First-principles data

[HSE06 hybrid DFT] ReRb₂CsO₄ (I4̄2m, tetragonal): formation energy = -1.6 eV per atom
[MACE-MPA-0 (machine-learned potential)] Ga₂Au₃PdCa₂ (P3m1, trigonal): formation energy = -0.7 eV per atom
[rVV10] copper(I) telluride (Cu₂Te) (Cmcm, orthorhombic): formation energy = 0.1 eV per atom; vs experiment: Cu2Te (phase not stated): formation enthalpy -10 kcal/mol (298 K)
[OFR2] AuNi₄Ti (F4̄3m, cubic), at 5 GPa: calculated band gap = 0.0 eV